First-principles data

With LAK on r²SCAN geometries, we obtain for an O atom (bonded to 1 In, 1 Ga and 1 Zn; 3.67 Å from the defect) at an O vacancy (charge +2; the missing O was bonded to 2 In, 1 Ga and 1 Zn; nearest metals In at 2.0 Å, Zn at 2.1 Å, Ga at 2.3 Å, In at 2.8 Å and In at 2.8 Å) in InGaZnO4 (amorphous, quench rate = 3 K/ps) (remark: such values missed their lab check; a learned potential made the glass; includes a lasting rearrangement of the glass) a quadrupole coupling C_Q of ¹⁷O of 3.53 MHz.